Al<sub>2</sub>UO<sub>6</sub> (aluminum uranium oxide) [#162] was studied in r²SCAN+U, where its magnetization M equals 0.00 μ_B/atom. Within r²SCAN+U, CsCoO<sub>2</sub> (cesium cobalt oxide) [#2] is found to have a V/N of 19.0 A^3/atom. Within r²SCAN+rVV10, ScSi<sub>2</sub>O<sub>5</sub>(OH) [#2] is found to have a magnetization M of 0.00 μ_B/atom. ordered Cs<sub>0.5</sub>Li<sub>0.5</sub>HgBr<sub>3</sub> [#1] was studied in r²SCAN+rVV10, where its magnetization M equals 0.00 μ_B/atom. Sr<sub>3</sub>BiMnF<sub>5</sub> (strontium bismuth manganese fluoride) [#129] was studied in r²SCAN with spin-orbit coupling in second variation, where its orbital magnetic moment of the most magnetic atom (r2SCAN) equals 0.075 Bohr magnetons. CrVO(PO<sub>4</sub>) [#15] was studied in r²SCAN+U, where its formation enthalpy equals -2.46 eV/atom. Within r²SCAN, ZrZnGe (zirconium zinc germanide) [#129] (treated as non-magnetic) is found to have a formation enthalpy of -0.55 eV/atom. BaCd2 [Fd-3m] was studied in r²SCAN, where its crystallographic density D<sub>x</sub> equals 6.58 g/cm3, its decomposition energy (negative if stable) equals 62 meV/atom, its cohesive energy per atom equals 1.71 eV/atom and its DOS at the Fermi level equals 1.05 per eV per atom. NaCl-type lutetium monotelluride was studied in r²SCAN, where its bulk modulus K equals 72 GPa. HgNiF<sub>5</sub> (mercury nickel fluoride) [#15] was studied in r²SCAN+U, where its V/N equals 13.2 A^3/atom. Cs2Li3I5 [Immm] was studied in r²SCAN+rVV10, where its V/N equals 39.4 A^3/atom. the Co-Ni compound Co<sub>5</sub>Ni [#164] was studied in r²SCAN, where its magnetization M equals 1.71 μ_B/atom. Within GGA-PBE, Li2SrTiSe4 [Fddd] (no spin) is found to have a formation enthalpy of -1.37 eV/atom. Within r²SCAN+U, Li<sub>3</sub>NiCoO<sub>5</sub> (lithium nickel cobalt oxide) [#2] is found to have a magnetization M of 0.00 μ_B/atom. Sr<sub>3</sub>PCl<sub>3</sub> [#221] was studied in HSE, where its calculated smallest direct gap equals 2.44 eV. Within r²SCAN, Ba4SnTeS4 [P4/nmm] is found to have a magnetization M of 0.00 μ_B/atom.